Calculated properties

compound & symmetry & case & functional & remark & calculated widest gap near the Fermi level [eV] & calculated gap between filled and empty levels [eV] \\
\hline
GaAl7P8 & P-42m & - & LDA & - & 1.472 & 1.472 \\
ScAgTe2 & P-421m & neutral Te vacancy, 32-atom cell & r2SCAN+D3(BJ) & - & 0.642 & 0.642 \\
BaV$_2$F$_6$ & P$\bar{3}$1m & - & r²SCAN & not the ground state & 1.499 & 1.499 \\
LiSr$_4$B$_3$N$_6$ & Im$\bar{3}$m & - & r2SCAN+D3(BJ)-ATM & - & 2.616 & 2.616 \\